e + CF3Cl → F + CF2Cl+ + 2e (dissociative ionization, gas phase) / PBE0-D3(BJ)//ωB97X-D3(BJ) / thermochemical reaction threshold ΔE(0 K): 13.63 eV
HfO4Zr [Pc], complex formed by a C-for-O substitution and a N-for-O substitution (CO–NO), ordered phase of the alloy, minimum-energy defect configuration at each q / hybrid DFT (HSE06) (remark: not checked against measurements) / algebraically smallest eigenvalue of Pij, the elastic dipole tensor, in the +3 charge state with EF at the valence-band edge (positive if the crystal expands): 1.5 eV / second-largest principal value of the elastic dipole tensor Pij at q = +3 with the Fermi level at the valence band edge (positive sign for expansion): 14.1 eV / highest principal component of the elastic dipole tensor, P_max (charge state +3, Fermi level at the valence band maximum, positive for expansion of the host): 15.8 eV
wurtzite AlN(0001) film sandwiched between Ti-terminated TiC(111) electrodes under short-circuit conditions, thickness 8 cation planes, B1-TiC strained in plane to the ferroelectric, atomically sharp interfaces, monodomain / PBEsol in Quantum ESPRESSO on r2SCAN+rVV10 geometries (remark: not checked against measurements) / out-of-plane electric field in the film (negative when opposite to the polarization): 4.2 MV/cm
IrClBr2 + Br channel of gas-phase IrClBr3 dissociation / PBE0-D3(BJ)//ωB97X-D3(BJ) (remark: not checked against measurements; a ground state's spin is unsure) / dissociation energy at 0 K: 1.85 eV
isolated system of one neutral magnesium atom and one neutral nickel atom, lowest electronic state found, relative to the separated-atom limit / scalar-relativistic LDA (remark: not checked against measurements) / potential energy of interaction with the atoms 0.45 Å apart: 896.9 eV / potential energy of interaction with the atoms 0.5 Å apart: 657.3 eV / potential energy of interaction with the atoms 0.6 Å apart: 376.0 eV / potential energy of interaction with the atoms 0.7 Å apart: 227.8 eV / potential energy of interaction with the atoms 0.8 Å apart: 138.3 eV / potential energy of interaction with the atoms 0.9 Å apart: 82.46 eV
single C dopant replacing a host atom 4.0 Å under the Rh(110) surface, optimized geometry has C off its nominal site / rev-vdW-DF2 (remark: this method missed its lab check on pure metals) / substitutional defect formation energy (μ_C from gaseous CH4 minus 2 H2, μ_Rh from bulk solid Rh): 3.41 eV / E_seg (vs. equivalent site 5.2 Å deep, negative when this site is preferred): 0.04 eV
Si3Ge (P-4m2) doped with 2.5×10²⁰ cm⁻³ phosphorus (0.694% of the Si sites), ordered alloy, periodic array of neutral dopants, site beside 4 Si, at the undoped r2SCAN lattice, site symmetry -42m, no spin-orbit coupling / LAK on r2SCAN geometries (remark: not checked against measurements; another form is close in energy, and other methods may prefer it; the sampled k-points may miss some valleys) / Fermi energy EF above the conduction-band minimum (CBM): 0.225 eV
Zn/Si co-doped rocksalt AlN with 12.5% Zn and 12.5% Si on the cation sites, fully relaxed Al36Zn6Si6N48 supercell, one special quasi-random structure / DFT (r2SCAN) (remark: not checked against measurements) / lattice constant a: 4.056 Å
anatase (O2Ti), Mg-for-Ti substitution (MgTi), using elemental reference phases for the atomic chemical potentials / rev-vdW-DF2 with HSE06 band edges (remark: not checked against measurements) / formation energy for EF in the middle of the band gap: 4.11 eV / lowest-formation-energy charge state at midgap: -2 e
Y-Ta co-doped m-HfO2 (P21/c), 6.25 cat% Y and 6.25 cat% Ta, fully relaxed Hf28Y2Ta2O64 supercell, one special quasi-random structure / DFT (PBEsol) (remark: not checked against measurements) / energy relative to the polar orthorhombic Pca2_1 phase: -53.7 meV per formula unit
gaseous SnFCl2⁺, singlet, cation of: dichlorofluorotin / ωB97X-D3(BJ) / zero-point energy EZP: 0.126 eV
bare (0001) face of ruthenium, reaction Ru(cymene)(chd) → C16H21Ru* + H* (by C-H scission; Ru(cymene)(chd) = (1,3-cyclohexadiene)(p-cymene)ruthenium) at a full inhibitor layer of bis(dimethylamino)dimethylsilane (bound by SiMe2(NMe2)2 → SiC6H17N2* + ½ H2; 1.9 per nm²), A = 1.57 nm² per cell / rev-vdW-DF2//r2SCAN+rVV10 (remark: not checked against measurements; the inhibitors move aside, over an unknown barrier) / reaction energy to the adsorbed products, relative to the separated reactants: 0.98 eV
reaction SiCl2I2(g) + e⁻ → SiCl2I(g) + I⁻(g) / r2SCAN-D4//ωB97X-D3(BJ) (remark: not checked against measurements) / thermochemical reaction threshold ΔE(0 K): -0.15 eV
zinc-blende InP [F-43m], vacancy of In, charge -2, spin 1/2, about C3v symmetry, nucleus: In with 4 P at 2.56 Å, 6.36 Å from the atom with the most spin, mean of 3 alike / r2SCAN on HSE06 geometries / integrated spin magnetization in the atom's Voronoi volume: 0.005 electrons
isolated system of one neutral sodium atom and one neutral rubidium atom, lowest electronic state found, relative to the separated-atom limit / scalar-relativistic CCSD(T) (remark: not checked against measurements) / potential energy of interaction with the atoms 0.2 Å apart: 7814.2 eV / potential energy of interaction with the atoms 0.25 Å apart: 4910.9 eV / potential energy of interaction with the atoms 0.3 Å apart: 3216.8 eV / potential energy of interaction with the atoms 0.35 Å apart: 2191.0 eV / potential energy of interaction with the atoms 0.4 Å apart: 1551.7 eV / potential energy of interaction with the atoms 0.45 Å apart: 1139.1 eV
rutile TiO2–ZrO2 with (001) superlattice ordering, repeated bilayer of 3 and 3 cation planes, free of stress, Amm2, ideal rutile basis ordered so that a ≤ b / r2SCAN+rVV10 (remark: this method missed its lab check; the cell is polar, so this may be a frozen ferroelectric's response; undoped rutile TiO2 comes out much too soft) / soft-mode frequency (E ∥ a): 42 cm-1 / ω_soft (E ∥ b): 42 cm-1 / ω_soft (E ∥ c): 107 cm-1 / fractional soft-mode contribution to ε_ion along a: 0.82 / fractional soft-mode contribution to ε_ion along b: 0.82 / soft-mode fraction of the ionic dielectric constant along c: 0.31